DFT results

With HSE06 hybrid DFT, we obtain for N on O's site in ferroelectric LiTaO3 in R3c (with the pure elements as reservoirs) (remark: an unsure finite-size correction; not checked against measurements) a charge-state +5 formation energy (EF at the VB maximum) of -5.44 eV.
Calculations on titanium at an interstitial site in cuprite (cuprous oxide) (in the growth that favours it most, with chemical potentials relative to the elements of -6.86 eV for Ti) with r2SCAN with HSE06 band edges (remark: a lower state may be missing; not checked against measurements) yield a charge-state +2 formation energy (EF at the VB maximum) of 5.30 eV and a formation energy with the Fermi level at midgap of 7.33 eV.
Calculations on carbon at an interstitial site in zinc blende ZnTe (in the growth that favours it most, with chemical potentials relative to the elements of 0 eV for C) with r2SCAN+rVV10 with HSE06 band edges (remark: a lower state may be missing; not checked against measurements) yield a charge-state +3 formation energy (EF at the VB maximum) of 5.50 eV, a charge-state +2 formation energy (EF at the VB maximum) of 4.74 eV, a charge-state +1 formation energy (EF at the VB maximum) of 4.73 eV, a charge-state 0 formation energy (EF at the VB maximum) of 5.33 eV, a charge-state -1 formation energy (EF at the VB maximum) of 6.56 eV and a charge-state -2 formation energy (EF at the VB maximum) of 8.57 eV.
Calculations on a chlorine-on-oxygen substitution in bixbyite indium oxide in Ia-3 (in the growth that favours it most, with chemical potentials relative to the elements of -1.86 eV for Cl and -3.01 eV for O) with r2SCAN with HSE06 band edges + a hydrogenic model with r2SCAN's band mass (remark: not converged with the cell's size; not checked against measurements) yield a charge-state 0 formation energy (EF at the VB maximum) of 1.43 eV.
With r2SCAN with HSE06 band edges, we obtain for titanium at an interstitial site in 3C-silicon carbide in F-43m (in the growth that favours it most, with chemical potentials relative to the elements of -1.51 eV for Ti) (remark: a lower state may be missing; an unsure finite-size correction; not checked against measurements) a charge-state +4 formation energy (EF at the VB maximum) of 2.77 eV, a charge-state +3 formation energy (EF at the VB maximum) of 3.67 eV and a formation energy with the Fermi level at midgap of 7.01 eV.
With r2SCAN with HSE06 band edges, we obtain for B on Y's site in YAl3N4 in Cm (an ordered alloy, in the growth that favours it most, with chemical potentials relative to the elements of -1.72 eV for B and -2.89 eV for Y) (remark: the host itself is unstable; the chemical potentials are unsure; not checked against measurements) a charge-state +2 formation energy (EF at the VB maximum) of -2.41 eV, a charge-state 0 formation energy (EF at the VB maximum) of -0.27 eV and a formation energy with the Fermi level at midgap of -0.27 eV.
With r2SCAN with HSE06 band edges, we obtain for In on Zr's site in monoclinic ZrO2 in P21/c (in the growth that favours it most, with chemical potentials relative to the elements of -2.98 eV for In and -9.04 eV for Zr) (remark: not checked against measurements) a charge-state -1 formation energy (EF at the VB maximum) of 2.93 eV and a formation energy with the Fermi level at midgap of 0.32 eV.
With r2SCAN with HSE06 band edges, we obtain for Bi on Si's site in beta-Si3N4 in P63/m (in the growth that favours it most, with chemical potentials relative to the elements of 0 eV for Bi and -1.6 eV for Si) (remark: not converged with the cell's size; an unsure finite-size correction; not checked against measurements) a charge-state -3 formation energy (EF at the VB maximum) of 18.91 eV, a charge-state -4 formation energy (EF at the VB maximum) of 24.97 eV and a charge-state -5 formation energy (EF at the VB maximum) of 30.90 eV.
Calculations on an arsenic-on-sulfur substitution in 3R-molybdenum disulfide (on the 3a site with 3 Mo neighbours at a mean 2.40 Å, in the growth that favours it most, with chemical potentials relative to the elements of -0.19 eV for As and -1.23 eV for S) with r2SCAN+rVV10 with HSE06 band edges + a hydrogenic model with r2SCAN's band mass (remark: not checked against measurements) yield a charge-state 0 formation energy (EF at the VB maximum) of 0.96 eV.
Calculations on Hf on B's site in h-BN in P63/mmc (in the growth that favours it most, with chemical potentials relative to the elements of -2.45 eV for Hf and -1.24 eV for B) with r2SCAN+rVV10 with HSE06 band edges (remark: not converged with the cell's size; not checked against measurements) yield a charge-state +1 formation energy (EF at the VB maximum) of 1.81 eV, a charge-state 0 formation energy (EF at the VB maximum) of 5.67 eV, a charge-state -1 formation energy (EF at the VB maximum) of 10.35 eV, a charge-state -2 formation energy (EF at the VB maximum) of 15.99 eV and a formation energy with the Fermi level at midgap of 4.57 eV.
Calculations on interstitial Cr in ceria (CeO2) in Fm-3m (with chemical potentials relative to the elements of 0 eV for Cr) with r2SCAN with HSE06 band edges (remark: a lower state may be missing; not checked against measurements) yield a charge-state +3 formation energy (EF at the VB maximum) of -6.30 eV, a charge-state +2 formation energy (EF at the VB maximum) of -3.93 eV and a formation energy with the Fermi level at midgap of -0.86 eV.
Calculations on Ge on Ti's site in tetragonal PbTiO3 in P4mm (in the growth that favours it most, with chemical potentials relative to the elements of -0.16 eV for Ge and -4.66 eV for Ti) with r2SCAN with HSE06 band edges (remark: not checked against measurements) yield a charge-state 0 formation energy (EF at the VB maximum) of 0.52 eV and a formation energy with the Fermi level at midgap of 0.52 eV.
With HSE06 hybrid DFT, we obtain for a nitrogen-on-oxygen substitution in yttrium aluminum garnet (YAG) (with the pure elements as reservoirs) (remark: an unsure finite-size correction; not checked against measurements) a charge-state +5 formation energy (EF at the VB maximum) of -1.27 eV.
Calculations on interstitial B in α-quartz GeO2 in P3121 (in the growth that favours it most, with chemical potentials relative to the elements of -2.39 eV for B) with r2SCAN with HSE06 band edges (remark: a lower state may be missing; not converged with the cell's size; the guest may have taken a host atom's site; not checked against measurements) yield a charge-state +1 formation energy (EF at the VB maximum) of -1.56 eV and a formation energy with the Fermi level at midgap of 1.18 eV.
Calculations on Si on Se's site in wurtzite CdSe in P63mc (in the growth that favours it most, with chemical potentials relative to the elements of 0 eV for Si and -1.45 eV for Se) with r2SCAN+rVV10 with HSE06 band edges (remark: not checked against measurements) yield a charge-state +3 formation energy (EF at the VB maximum) of 1.28 eV, a charge-state +2 formation energy (EF at the VB maximum) of 1.56 eV, a charge-state +1 formation energy (EF at the VB maximum) of 2.21 eV, a charge-state 0 formation energy (EF at the VB maximum) of 2.77 eV, a charge-state -1 formation energy (EF at the VB maximum) of 3.85 eV and a charge-state -2 formation energy (EF at the VB maximum) of 5.59 eV.
With r2SCAN with HSE06 band edges, we obtain for a boron-on-scandium substitution in cubic scandium oxide (on the 24d site with 6 O neighbours at a mean 2.12 Å, in the growth that favours it most, with chemical potentials relative to the elements of -0.15 eV for B and -3.1 eV for Sc) (remark: not checked against measurements) a charge-state +4 formation energy (EF at the VB maximum) of -0.74 eV, a charge-state +3 formation energy (EF at the VB maximum) of -0.21 eV, a charge-state +2 formation energy (EF at the VB maximum) of 0.44 eV, a charge-state 0 formation energy (EF at the VB maximum) of 2.25 eV, a charge-state -1 formation energy (EF at the VB maximum) of 7.66 eV and a charge-state -2 formation energy (EF at the VB maximum) of 12.23 eV.
Calculations on a boron-on-carbon substitution in Si2CN4 (silicon carbodiimide nitride) in Aea2 (with chemical potentials relative to the elements of -2.75 eV for B and 0 eV for C) with r2SCAN with HSE06 band edges + a polaron self-interaction correction (remark: the host itself is unstable; the chemical potentials are unsure; not checked against measurements) yield a charge-state 0 formation energy (EF at the VB maximum) of 2.56 eV.
With r2SCAN with HSE06 band edges, we obtain for arsenic at an interstitial site in ordered Sc0.125Al0.875N in Cm (an ordered alloy, in the growth that favours it most, with chemical potentials relative to the elements of 0 eV for As) (remark: a lower state may be missing; the guest may have taken a host atom's site; not checked against measurements) a charge-state -3 formation energy (EF at the VB maximum) of 20.45 eV.
With r2SCAN with HSE06 band edges, we obtain for an arsenic-on-oxygen substitution in ζ-niobium pentoxide (on the 8f site with 2 Nb neighbours at a mean 1.94 Å, in the growth that favours it most, with chemical potentials relative to the elements of 0 eV for As and -3.19 eV for O) (remark: a lower state may be missing; not checked against measurements) a charge-state +3 formation energy (EF at the VB maximum) of -6.78 eV, a charge-state +1 formation energy (EF at the VB maximum) of 0.35 eV, a charge-state 0 formation energy (EF at the VB maximum) of 4.25 eV and a charge-state -1 formation energy (EF at the VB maximum) of 7.29 eV.
With r2SCAN with HSE06 band edges, we obtain for a silicon-on-aluminum substitution in CuAu-ordered Ga0.5Al0.5As (an ordered alloy, in the growth that favours it most, with chemical potentials relative to the elements of 0 eV for Si and -1 eV for Al) (remark: not checked against measurements) a charge-state +1 formation energy (EF at the VB maximum) of -0.59 eV, a charge-state -1 formation energy (EF at the VB maximum) of 3.39 eV and a formation energy with the Fermi level at midgap of 0.33 eV.
With r2SCAN+rVV10 with HSE06 band edges, we obtain for interstitial Co in AlSb in F-43m (in the growth that favours it most, with chemical potentials relative to the elements of -0.6 eV for Co) (remark: a lower state may be missing; not checked against measurements) a charge-state +2 formation energy (EF at the VB maximum) of 1.79 eV, a charge-state +1 formation energy (EF at the VB maximum) of 1.42 eV, a charge-state 0 formation energy (EF at the VB maximum) of 2.62 eV, a charge-state -2 formation energy (EF at the VB maximum) of 5.67 eV, a charge-state -3 formation energy (EF at the VB maximum) of 7.79 eV and a formation energy with the Fermi level at midgap of 2.30 eV.
With r2SCAN with HSE06 band edges, we obtain for copper at an interstitial site in rhombohedral aluminum fluoride (in the growth that favours it most, with chemical potentials relative to the elements of 0 eV for Cu) (remark: a lower state may be missing; not checked against measurements) a charge-state +1 formation energy (EF at the VB maximum) of -2.98 eV, a charge-state 0 formation energy (EF at the VB maximum) of 5.94 eV, a charge-state -1 formation energy (EF at the VB maximum) of 15.13 eV and a formation energy with the Fermi level at midgap of 2.28 eV.
Calculations on interstitial B in alpha-Al2O3 in R-3c (in the growth that favours it most, with chemical potentials relative to the elements of 0 eV for B) with r2SCAN with HSE06 band edges (remark: a lower state may be missing; not checked against measurements) yield a charge-state +2 formation energy (EF at the VB maximum) of -3.02 eV, a charge-state +1 formation energy (EF at the VB maximum) of 1.75 eV, a charge-state 0 formation energy (EF at the VB maximum) of 8.95 eV, a charge-state -2 formation energy (EF at the VB maximum) of 21.23 eV and a charge-state -3 formation energy (EF at the VB maximum) of 27.82 eV.
With r2SCAN with HSE06 band edges, we obtain for an iron-on-gallium substitution in ZnInGaO4 (indium gallium zinc oxide) in R3m (in the growth that favours it most, with chemical potentials relative to the elements of -2.59 eV for Fe and -3.76 eV for Ga) (remark: not checked against measurements) a charge-state +1 formation energy (EF at the VB maximum) of -1.30 eV, a charge-state 0 formation energy (EF at the VB maximum) of 0.06 eV and a formation energy with the Fermi level at midgap of 0.06 eV.
Calculations on a gallium-on-tantalum substitution in B-tantalum pentoxide in C2/c (in the growth that favours it most, with chemical potentials relative to the elements of -3.66 eV for Ga and -8.07 eV for Ta) with r2SCAN with HSE06 band edges (remark: not checked against measurements) yield a charge-state 0 formation energy (EF at the VB maximum) of 4.08 eV, a charge-state -1 formation energy (EF at the VB maximum) of 4.92 eV, a charge-state -2 formation energy (EF at the VB maximum) of 6.16 eV and a formation energy with the Fermi level at midgap of 1.42 eV.
With r2SCAN with HSE06 band edges, we obtain for tantalum at an interstitial site in wurtzite gallium nitride (in the growth that favours it most, with chemical potentials relative to the elements of -1.4 eV for Ta) (remark: a lower state may be missing; an unsure finite-size correction; not checked against measurements) a charge-state +5 formation energy (EF at the VB maximum) of 1.16 eV.
Calculations on a hafnium-on-bismuth substitution in BiSbTe3 in P2/m (an ordered alloy, in the growth that favours it most, with chemical potentials relative to the elements of -2.5 eV for Hf and -0.34 eV for Bi) with r2SCAN+rVV10 with HSE06 band edges + a hydrogenic model with r2SCAN's band mass (remark: an unsure finite-size correction; not checked against measurements) yield a charge-state 0 formation energy (EF at the VB maximum) of 0.76 eV.
With r2SCAN+rVV10 with HSE06 band edges, we obtain for cobalt at an interstitial site in cubic indium phosphide in F-43m (in the growth that favours it most, with chemical potentials relative to the elements of -0.38 eV for Co) (remark: a lower state may be missing; not checked against measurements) a charge-state +2 formation energy (EF at the VB maximum) of 1.04 eV, a charge-state +1 formation energy (EF at the VB maximum) of 1.28 eV and a formation energy with the Fermi level at midgap of 1.98 eV.
Calculations on an arsenic-on-nitrogen substitution in ordered In0.125Al0.875N in Cm (an ordered alloy, on the 2a site with 4 Al neighbours at a mean 1.94 Å, with chemical potentials relative to the elements of -0.78 eV for As and -0.2 eV for N) with r2SCAN with HSE06 band edges (remark: not checked against measurements) yield a charge-state +2 formation energy (EF at the VB maximum) of 2.79 eV, a charge-state +1 formation energy (EF at the VB maximum) of 3.36 eV, a charge-state 0 formation energy (EF at the VB maximum) of 4.62 eV and a formation energy with the Fermi level at midgap of 4.62 eV.
Calculations on interstitial Zn in 2H-WSe2 in P63/mmc (in the growth that favours it most, with chemical potentials relative to the elements of -0.74 eV for Zn) with r2SCAN+rVV10 with HSE06 band edges (remark: a lower state may be missing; not checked against measurements) yield a charge-state +2 formation energy (EF at the VB maximum) of 1.57 eV, a charge-state +1 formation energy (EF at the VB maximum) of 2.04 eV, a charge-state 0 formation energy (EF at the VB maximum) of 2.84 eV and a formation energy with the Fermi level at midgap of 2.79 eV.
Calculations on a carbon-on-nitrogen substitution in wurtzite indium nitride (with chemical potentials relative to the elements of 0 eV for C and -0.2 eV for N) with r2SCAN with HSE06 band edges (remark: an unsure finite-size correction; not checked against measurements) yield a charge-state 0 formation energy (EF at the VB maximum) of 3.19 eV, a charge-state -1 formation energy (EF at the VB maximum) of 3.91 eV and a formation energy with the Fermi level at midgap of 3.19 eV.
With r2SCAN with HSE06 band edges, we obtain for a bismuth-on-tin substitution in inverse spinel zinc orthostannate in P4122 (in the growth that favours it most, with chemical potentials relative to the elements of -1.73 eV for Bi and -3.41 eV for Sn) (remark: not checked against measurements) a charge-state +1 formation energy (EF at the VB maximum) of -0.82 eV, a charge-state 0 formation energy (EF at the VB maximum) of 1.46 eV, a charge-state -1 formation energy (EF at the VB maximum) of 4.01 eV and a formation energy with the Fermi level at midgap of 0.82 eV.